DFT results

Q: What does PBEsol give for BaCa$_2$Zn$_{11}$ [Immm]?
A: The mean Ba–neighbor distance (17 nearest neighbors) is 3.430 Å.